Simulation summary

Fe2SSe (space group P4mm) | rev-vdW-DF2 | density of states within about 0.2 eV of the Fermi energy: 0.632 states/eV per atom | average vF: 2.734 10⁵ m/s
1T-HfSe₂ (space group P3̄m1, trigonal), freestanding sheet, 2-layer | DFT-LDA | E_vac − E_VBM: 5.6 eV
Au₃AsS₃ (space group R3c, rhombohedral), Zn(As) center, 1/4 substitution | GGA-PBE | calculated widest gap in the density of states around EF: 0.964 eV | calculated E_LUMO − E_HOMO: 0.000 eV
ordered Ge₀.₅Si₀.₅O₂(0 1 0) slab (space group P2₁/c, monoclinic), slab thickness = 6.5 Å | GGA-PBEsol | E_vac − E_VBM: 8.5 eV
low cristobalite (SiO₂), (0 0 1) face, slab thickness = 6.9 Å | SevenNet-l3i5 (machine-learned potential) | surface energy per unit area: 1.9 J/m2 [measured: SiO2 (phase not stated): mean surface energy 0.287 J/m² (surface free energy in vacuo)]
β-HgS (space group F-43m) | GGA-PBEsol | length of lattice vector a: 5.889 angstrom | volumetric mass density: 7.566 g/cc | mean nearest-neighbour distance: 2.550 angstrom | shortest interatomic distance: 2.550 angstrom [measured: a = 5.86 Å (zinc blende), density 7.7 g/cm³ (zincblende, 300 K)]
theta-Al₂O₃, Va(O)⁰ center (site 2 of 3), 30-atom simulation cell | GGA-PBE | calculated widest gap in the density of states around EF: 3.523 eV | calculated E_LUMO − E_HOMO: 3.523 eV [measured: undoped Al2O3 (θ, C2/m): band gap 7.4 eV]
ScCuSe₂ (space group I4̄2d, tetragonal), Cd(Sc) center, dopant: Cd, 12.5% | r²SCAN | net magnetic moment of the simulation cell (spin only): 0.999 Bohr magnetons | max. atomic spin moment ms: 0.122 Bohr magnetons
ordered BaI₁.₇₅Cl₀.₂₅ (space group Pm, monoclinic) | DFT-LDA | vt (polycrystal): 1.369 km/s | elastic-constant Debye temperature TD: 137.4 K
Al₃Ni (space group R3̄m, rhombohedral) | EAM (force field) | volume per atom: 14 Å3/atom
2H-SnS2 (space group P-3m1), sheet, 2 layers | MACE-MPA-0+D3(BJ) (machine-learned potential) | energy of cleavage: 0.3 J/m2
WNbSe₂Te₂ (space group P3m1, trigonal) | PBE+D3(BJ) (remark: doubtful) | density of states within about 0.4 eV of the Fermi energy: 0.461 states/eV per atom
SrSi₂ (space group Pnma, orthorhombic) | GGA-PBEsol | length of lattice vector a: 8.455 angstrom | b-axis lattice constant: 6.401 angstrom | length of lattice vector c: 10.92 angstrom
hcp Pb (space group P63/mmc), (0001) surface, 8.7 Å film | GGA-PBEsol | mean nearest-neighbour distance: 3.441 angstrom | vertical distance between the film's topmost and bottommost nuclei: 5.770 angstrom | shortest interatomic distance: 3.441 angstrom
PtNiCo₅Fe₇ (space group Amm2, orthorhombic) | MACE-MPA-0 (machine-learned potential) | formation energy from the elements: 0.0 eV/atom
Sc6YGaN8 (space group P-1) | r²SCAN | formation energy from the elements: -1.9 eV/atom
Pb₃C₂Ge (space group P3m1, trigonal), B(C) center (site 2 of 2), dopant: B, 25% | PBE+D3 | density of states within about 0.4 eV of the Fermi energy: 0.256 states/eV per atom
ordered AlP₀.₇₅As₀.₂₅(112̄0) slab (space group R3m, rhombohedral), slab thickness = 5.9 Å | PET-MAD-S 1.6 (machine-learned potential) | surface energy per unit area: 1.0 J/m2
CoRu₅NbTa (space group Immm, orthorhombic), vanadium at the Nb position, 1/4 substitution | GGA-PBE | density of states within about 0.4 eV of the Fermi energy: 1.121 states/eV per atom
CoNiSi4 (space group Pmmn), (100) surface, 5.7 Å film | GGA-PBEsol | surface energy per unit area: 1.9 J/m2
ordered Sn₀.₅Si₀.₅O₂(1 1 0) slab (space group C222₁, orthorhombic), slab thickness = 5.1 Å | DFT-LDA | E_vac − E_VBM: 8.5 eV
orthorhombic PtSi(0 1 0) slab, slab thickness = 3.6 Å | AM05 | work function: 5.0 eV [measured: PtSi (Pnma): work function 4.97 eV]
Cs2LiInCl4 (space group P4mm), Te substituting for Cl (next to 1 Li), 1 in 16 | PBE+D3 (remark: doubtful: it includes the strain energy of another functional's geometry) | substitution energy E_sub: 3.8 eV
MgZnO2 (space group P4/mmm), (110) surface, 8.6 Å film | SevenNet-l3i5 (machine-learned potential) | surface energy per unit area: 0.7 J/m2